| compound | system | method | remark | nuclear quadrupole coupling constant C_Q of ¹⁷O [MHz] | asymmetry η$_{Q}$ of the quadrupole coupling tensor |
|---|---|---|---|---|---|
| amorphous InGaZnO4 | O atom (neighbours Ga at 1.84 Å (which has 4 O), In at 2.12 Å (5 O), In at 2.16 Å (5 O); 3.27 Å from the defect) at an O vacancy holding one H (charge -1; as H on metal; the missing O was bonded to 3 In and 1 Ga; nearest metals Ga at 1.5 Å, Zn at 1.9 Å, Ga at 2.2 Å, Zn at 3.2 Å and Ga at 3.3 Å) | LAK on r²SCAN geometries | such values missed their lab check; a learned potential made the glass; metals trap two of the electrons, and in HSE06 such forms are almost never as stable as charge +1 | 4.73 | 0.34 |